{"compound": "wurtzstannite Cu2HgGeS4", "method": "DFT-HSE06", "calculated smallest direct gap [eV]": 1.297, "measured": "band gap 1.6 eV (high-temperature orthorhombic)"}
{"compound": "Mg2ZnAs2", "space_group": "Ibam, orthorhombic", "method": "DFT-r2SCAN", "calculated smallest direct gap [eV]": 0.280}
{"compound": "FrRb2TaTe4", "space_group": "I-42m, tetragonal", "method": "DFT-HSE06", "calculated smallest direct gap [eV]": 2.099, "hole mass (harmonic mean over directions) [m_e]": 0.917}
{"compound": "HgBe3S3Te", "space_group": "P3m1, trigonal", "method": "HSEsol", "calculated smallest direct gap [eV]": 1.240}
{"compound": "RbNaZn3O4", "space_group": "Cm", "method": "DFT-HSE06", "calculated smallest direct gap [eV]": 2.900}
{"compound": "PtZrSe3Te", "space_group": "Pm, monoclinic", "method": "DFT-HSE06", "remark": "doubtful", "calculated smallest direct gap [eV]": 0.374}
{"compound": "C12H10Cl2HgN2O4", "space_group": "P-1", "method": "r2SCANh", "calculated smallest direct gap [eV]": 3.511}
{"compound": "YScInN3", "space_group": "Imm2", "system": "-0.75% uniaxial strain along [001]", "method": "DFT-HSE06", "calculated smallest direct gap [eV]": 2.788}
{"compound": "SrPbMo2O8", "space_group": "I-4, tetragonal", "system": "[001] axis strained uniaxially by -1.6%", "method": "DFT (LDA)", "calculated smallest direct gap [eV]": 3.475}
{"compound": "In6PAs5", "space_group": "C222, orthorhombic", "method": "DFT-HSE06", "calculated smallest direct gap [eV]": 0.522}
{"compound": "C7H5NTe5", "space_group": "P-1, triclinic", "method": "HSE06+D3(BJ)", "remark": "doubtful: the cells may differ in a second way, such as a distortion that only some of them made, so their differences needn't come from the stated change", "calculated smallest direct gap [eV]": 0.692, "hole mass (harmonic mean over directions) [m_e]": 0.778}
{"compound": "C3H5N9", "space_group": "P-1", "system": "at 4.5 GPa", "method": "PBE0", "calculated smallest direct gap [eV]": 5.101}